{"formula": "ZB GaAs", "case": "Si_i defect, charge +2", "xc": "HSE", "remark": "from a small supercell, whose images affect the defect strongly", "shortest Si–As distance around Si (×4) [Å]": 2.50, "Si–As bond-stretching force constant (4 nearest As neighbours) [eV/Å²]": 3.3, "shortest Si–Ga distance around Si (×6) [Å]": 2.96, "Si–Ga bond-stretching force constant (6 nearest Ga neighbours) [eV/Å²]": 2.2}
{"formula": "zincblende AlAs", "sg": "F-43m, No. 216", "case": "Si_Al defect, charge +1", "xc": "GGA-PBEsol", "shortest Si–As distance around Si (×4) [Å]": 2.40, "Si–As bond-stretching force constant (4 nearest As neighbours) [eV/Å²]": 6.2}